First-principles data

Al2LaO6Y (Imm2, No. 44) / r2SCAN+D3(BJ) / ⟨ε∞⟩: 4.150 / direction-averaged n(0): 2.037